First-principles data

reaction of HF(aq) with the low-k SiOCH model cluster Si(CH$_{3}$)$_{2}$F-OSiH$_{3}$ that cleaves the Si–O bond, 3 further explicit waters, etchant at 1 mol/L, associative path / ωB97M-V/C-PCM//B3LYP-D4 (remark: this method missed its lab check) / ΔG‡(25 °C, largest rise from reactants or any earlier minimum): 78.2 kJ/mol / log₁₀(k$_{TST}$/s⁻¹) per bond (25 °C, [etchant] = 1 M): -0.9